{"formula": "Ga2 Ni2 Sr1", "sg": "P4/nmm", "xc": "OFR2", "remark": "doubtful: it includes the strain energy of another functional's geometry", "ΔHf [eV/atom]": -0.40}
{"formula": "Ba3 Sn2 Sr1 Te6", "sg": "P1", "xc": "r2SCAN meta-GGA", "ΔHf [eV/atom]": -1.45}